We ran r2SCAN meta-GGA on the tetragonal Ra₂MgF₆ (100) surface [I4/mmm] (4.1 Å thin film) and found that its ionization energy is 8.3 eV. When the orthorhombic CdTe (010) surface [Pbca] (9.2 Å thin film) is calculated with r2SCAN meta-GGA, the ionization energy is 5.7 eV. As measured, CdTe (F-43m) has an ionisation energy of 5.9 eV (photoemission threshold).